{"compound": "HfCp2Cl2 adsorbed on bare Co(0001)", "system": "coverage 1.19 per nm², intact", "method": "vdW-DF2", "remark": "the same calculation in r2SCAN+rVV10 missed its lab check", "adsorption energy, defined as E(adsorbate/surface) − E(surface) − E(free adsorbate) [eV]": -0.61}
{"compound": "amorphous In-Ga-Zn oxide (In:Ga:Zn = 2:1:1)", "system": "O atom (bonded to 2 In, 1 Ga and 1 Zn at 1.93 to 2.28 Å), defect-free, quenched sample 4", "method": "r²SCAN with semicore states", "remark": "such values missed their lab check; a learned potential made the glass", "¹⁷O NMR quadrupolar coupling parameter C_Q [MHz]": 2.54}
{"compound": "low-density a-InGaZnO4 (ρ = 5.53 g/cm³)", "system": "In atom (bonded to 6 O; to 5 O without the defect; 2.61 Å from the defect) at interstitial H (charge -1; as a hydroxyl; nearest metals Zn at 2.3 Å, In at 2.5 Å, In at 2.6 Å, In at 3.0 Å and Ga at 3.5 Å)", "method": "HSE06 on r²SCAN geometries", "remark": "such values missed their lab check, which had only other elements; a learned potential made the glass; metals trap two of the electrons, and in HSE06 such forms are almost never as stable as charge +1; includes a lasting rearrangement of the glass", "quadrupole coupling constant C_Q of ¹¹⁵In [MHz]": 217}
{"compound": "diamond (C)", "system": "substitutional nitrogen impurity next to a substitutional boron impurity, charge 0, atom: B with 3 C at 1.57 Å and 1 N at 1.60 Å, part of the defect", "method": "HSE06 ΔSCF on r²SCAN geometries", "remark": "such values missed their lab check, which had only other elements", "B 1s core-level binding energy shift relative to substitutional B on the C site in charge state -1 [eV]": 2.27}
{"compound": "reaction RuFCl(g) + e⁻ → RuCl⁺(g) + F⁻(g) + e⁻", "method": "CCSD(T)//ωB97X-D3(BJ)", "remark": "not checked against measurements", "thermodynamic threshold energy at 0 K [eV]": 9.77}
{"compound": "[AlMe2Cl]2 adsorbed on α-cristobalite SiO2(101) with 4.9 single silanols per nm²", "system": "molecular adsorption, coverage 0.61 nm⁻²", "method": "RPBE-D3//r²SCAN+rVV10", "remark": "the same calculation in r2SCAN+rVV10 missed its lab check; partly dissociated, with a bond stretched by over 18%", "adsorption energy, defined as E(adsorbate/surface) − E(surface) − E(free adsorbate) [eV]": -0.69}
{"compound": "vapor-phase H2O addition to MoO2Br2 producing MoO(OH)2Br2", "method": "PW6B95-D3(BJ)//ωB97X-D3(BJ)", "remark": "not checked against measurements", "activation enthalpy at 298 K relative to the separated reactants on the singlet surface [kJ/mol]": 74.4}
{"compound": "gaseous 1,4-di-tert-butyl-1,4-diazabutadiene (tBu-dad)", "system": "C atom (bonded to 3 H and C; one of 6 alike), free gas-phase molecule", "method": "r²SCAN on r²SCAN+rVV10 geometries", "atoms-in-molecules (AIM) charge on C in the ground state [e]": 0.07, "q_Bader(C) with the core hole (hole charge included) [e]": -1.08, "peak-to-peak variation of the initial-state carbon 1s shift among like atoms [eV]": 0.06}
{"compound": "N dangling bond (backed by two Si and one Ga) near the interface of Si3N4 on the polar faces of Al0.25Ga0.75N", "system": "1.1 Å into the amorphous Si3N4 from interface 1, the metal face, (0001), of Al0.25Ga0.75N against Si3N4", "method": "r²SCAN", "remark": "one site in one model; one charge is only metastable; the glass itself may hold the carrier; the same calculation in HSE06 missed its lab check", "ε(+1/0) − E_VBM, Al0.25Ga0.75N [eV]": 0.72}
{"compound": "Σ51 (117)[1-10] symmetric tilt grain boundary in rock-salt MgO", "method": "r²SCAN", "remark": "not checked against measurements", "work of separation into two free surfaces [J m⁻²]": 1.20}
{"compound": "initially bare Mo(100), after adsorbing 7.6 F per nm²", "system": "removal of one surface atom as Mo(g), 0.79 nm² cell", "method": "r²SCAN+rVV10", "remark": "not checked against measurements; an upper bound; r2SCAN+rVV10's magnetism here may be an artefact", "removal energy of the most easily removed site found, with surface species providing any ligands [eV]": 6.75}
{"compound": "the gas-phase ion-pair formation e⁻ + CFBr → CBr⁺ + F⁻ + e⁻", "method": "PBE0-D3(BJ)//ωB97X-D3(BJ)", "remark": "not checked against measurements", "thermodynamic threshold energy at 0 K [eV]": 10.64}
{"compound": "non-crystalline Ga-Zn oxide of metal composition Ga:Zn = 5:1", "system": "Ga atom (bonded to 4 O; to 5 O without the defect; 2.03 Å from the defect) at an O vacancy holding one H (charge +1; as H on metal; the missing O was bonded to 3 Ga; nearest metals Ga at 1.8 Å, Ga at 2.0 Å, Ga at 2.0 Å, Zn at 3.2 Å and Ga at 3.4 Å)", "method": "r²SCAN", "remark": "not checked against measurements; a learned potential made the glass; includes a lasting rearrangement of the glass; without the cell's charged background, about 0.2 eV higher per unit of positive charge; with the core hole its sign may differ", "Ga 1s BE shift (initial state only) vs. mean Ga BE of the defect-free film [eV]": 0.24, "Ga 1s binding energy shift in the initial-state approximation, relative to the same atom without the defect [eV]": 0.40}
{"compound": "otherwise H-covered Si(110)", "system": "band of the symmetric Si-Cl stretch of Cl bonded to Si (mixed with the Si-Si stretch of SiH bonded to two Cl and Si; one mode per cell) at the reacting site after the step SiHCl3(g) → SiHCl2* + Cl* (at two bonded surface atoms (bare Si and bare Si)), 1.3 nm² cell", "method": "r²SCAN+rVV10", "remark": "the product may have lower forms", "average length of the stretching bonds [Å]": 2.054, "bond-projected interatomic force constant in Cartesian coordinates [eV/Å²]": 14.5, "proportion of the band due to the named motion [%]": 62}
{"compound": "clean, atomically flat fcc Rh(110)", "system": "123 Å² surface supercell", "method": "r²SCAN", "top interlayer relaxation Δd_12 (negative = contraction) [%]": -11.1}
{"compound": "dissociation of adsorbed CH3CHNCH3 into adsorbed CH3CNCH3 and an adsorbed H atom on Si-terminated MnP-type RhSi(011) (axes b < a < c)", "method": "RPBE//rev-vdW-DF2", "remark": "not checked against measurements", "reaction energy at infinite separation of the adsorbed species [eV]": 0.10}
{"compound": "Ba-substituted polar orthorhombic Hf0.5Zr0.5O2 with Ba on 3.12% of cation sites and 1.56% of the O sites vacant to compensate it", "system": "(111)-oriented film at -1% biaxial strain, single Zr16Hf15BaO63 special quasirandom structure", "method": "r²SCAN", "remark": "not checked against measurements", "average clamped static dielectric constant": 23.3, "static dielectric constant perpendicular to the film plane at constant strain": 24.2, "tr(ε_∞)/3": 4.86, "static dielectric tensor component ε_11 at fixed strain, with 1 along the long axis a": 20.5, "ε_22^S (static)": 24.4, "static k value along the polar c axis at fixed strain": 25.0}
{"compound": "amorphous In-Ga-Zn oxide (In:Ga:Zn = 3:1:2)", "system": "O atom (of a hydroxyl; neighbours Zn at 2.02 Å (which has 4 O), In at 2.13 Å (5 O), In at 2.38 Å (5 O); H at 0.970 Å; 0.97 Å from the defect) at interstitial H (charge +1; as a hydroxyl; nearest metals Zn at 2.5 Å, In at 2.5 Å, Zn at 2.7 Å, In at 2.8 Å and Ga at 3.5 Å)", "method": "LAK with a full core hole on r²SCAN geometries", "remark": "such values missed their lab check; a learned potential made the glass; includes a lasting rearrangement of the glass", "shift in the O K-edge absorption threshold with respect to the same atom without the defect [eV]": 1.77, "shift in the center of gravity of the O K-edge absorption relative to the same atom without the defect [eV]": 0.72}
{"compound": "breakdown of B2 already adsorbed on mixed aluminum/scandium-terminated Al3Sc(111) into 2 adsorbed boron atoms", "method": "harmonic transition-state theory on RPBE//rev-vdW-DF2", "remark": "the surface itself rearranges; an adsorbed atom has sunk below the surface; the saddle has no imaginary mode on a rigid slab", "log10(k_1/s⁻¹), forward step, T = 200 °C": -16.3, "log10(k_1/s⁻¹), forward step, T = 300 °C": -11.1, "log10(k_1/s⁻¹), forward step, T = 400 °C": -7.5, "log10 of the reverse rate coefficient in s⁻¹ per surface site at 300 °C, for unit coverages of the reacting species": -3.5}
{"compound": "gas-phase dissociative electron attachment e⁻ + SiEtCl3 → SiCl3⁻ + C2H5", "method": "PBE0-D3(BJ)//ωB97X-D3(BJ)", "remark": "not checked against measurements", "thermodynamic threshold energy at 0 K [eV]": 0.90}
{"compound": "non-crystalline Ga-Zn oxide of metal composition Ga:Zn = 1:5", "system": "O atom (bonded to 4 Zn; 3.94 Å from the defect) at interstitial H (charge -1; as H on metal; nearest metals Zn at 1.6 Å, Zn at 1.7 Å, Zn at 3.2 Å, Zn at 3.2 Å and Zn at 3.2 Å)", "method": "r²SCAN", "remark": "not checked against measurements; a learned potential made the glass; usually not the lowest form at this charge; without the cell's charged background, about 0.2 eV higher per unit of positive charge; with the core hole its sign may differ", "O 1s BE shift (initial state only) vs. mean O BE of the defect-free film [eV]": -0.47, "O 1s binding energy shift in the initial-state approximation, relative to the same atom without the defect [eV]": -0.15}
{"compound": "an isolated pair of neutral Mn and Re atoms", "system": "lowest electronic state found, relative to the separate atoms", "method": "scalar-relativistic MP2", "remark": "not checked against measurements; lacks spin-orbit coupling, which matters here", "energy relative to the separated atoms at R = 1.1 Å [eV]": 73.15}
{"compound": "gas-phase reaction Al(CH3CH(CH3)O)(CH3)2 + HOSiH2OSiH2OH → Al(OSiH2OSiH2OH)(CH3CH(CH3)O)(CH3) + CH4", "system": "path: direct proton transfer from the second OH; second reactant: a molecular model of a pair of neighbouring silanols; surface modeled: silica", "method": "transition-state theory with Eckart tunneling on ωB97M-V//ωB97X-D3(BJ)", "remark": "not checked against measurements; overstated, as the saddle lies below the reactants", "log10 k at 100 °C (high-pressure limit, k in cm³ molecule⁻¹ s⁻¹)": -11.5, "log10 k at 200 °C (high-pressure limit, k in cm³ molecule⁻¹ s⁻¹)": -12.8, "log10 k at 300 °C (high-pressure limit, k in cm³ molecule⁻¹ s⁻¹)": -13.6, "log10 k at 400 °C (high-pressure limit, k in cm³ molecule⁻¹ s⁻¹)": -14.2}
{"compound": "cobalt silicide CoSi2", "space_group": "Fm-3m, #225", "system": "tin on the cobalt site", "method": "r²SCAN", "remark": "not checked against measurements", "solution energy of Sn relative to bulk Sn and bulk Co [eV]": 3.87}